Computed values

| Crystal | Space group | Theory | Remark | Static relative permittivity |
|---|---|---|---|---|
| rhombohedral CsSr₂O₆I | #146 | DFT (PBEsol) | - | 10.4 |
| SrCaRuH6 | F-43m | DFT (PBEsol) | - | 11.7 |
| triclinic AgZnPS₃O | #1 | DFT (PBEsol) | - | 8.8 |
| triclinic Ga₂TeS₅ | #1 | DFT (PBEsol) | - | 13.4 |
| trigonal Ba₂SH₂ | #164 | DFT (PBEsol) | - | 10.9 |
| monoclinic BeZn₃SeTe₃ | #8 | DFT (PBEsol) | doubtful | 10.5 |
| trigonal Rb₂KTaNb₂O₉ | #156 | N12 | - | 27.5 |
| trigonal Rb₂NaRhCl₆ | #164 | DFT (PBEsol) | - | 6.1 |
| orthorhombic CaMgN₁₂ | #22 | DFT (PBEsol) | - | 13.8 |
| orthorhombic CsRbAuP | #40 | DFT (PBEsol) | doubtful | 14.6 |
| monoclinic Al₃Ga₂N₃As₂ | #5 | DFT (PBEsol) | doubtful | 13.8 |
| tetragonal Mg₂PbSiP₄ | #82 | DFT (PBEsol) | doubtful | 14.4 |
| orthorhombic BaSnO₂ | #59 | DFT (PBEsol) | - | 9.4 |
| hexagonal La₂YScO₆ | #187 | DFT (PBEsol) | - | 20.2 |
| triclinic Na₄In₄As₃P | #1 | DFT (PBEsol) | doubtful | 20.0 |
| trigonal Y₂ScAg₃S₆ | #157 | DFT (PBEsol) | - | 15.9 |
| orthorhombic Be₃HgTe₂S₂ | #35 | DFT (PBEsol) | doubtful | 11.8 |
| hexagonal LuScO₃ | #194 | DFT (PBEsol) | - | 23.0 |
| orthorhombic CsRb₃Pd₂H₄ | #38 | DFT (PBEsol) | doubtful | 10.3 |
| RbBaHgBi | F-43m | DFT (PBEsol) | doubtful | 31.7 |
| monoclinic Al₃GaSi₂O₁₀ | #8 | DFT (r2SCAN) | - | 12.5 |
| tetragonal CdInGaGeN₄ | #82 | DFT (PBEsol) | doubtful | 13.2 |
| monoclinic Sr₂PdTeO₆ | #12 | r²SCAN+D3(BJ) | - | 11.3 |
| monoclinic Sr₂WO₅ | #5 | DFT (PBEsol) | - | 8.4 |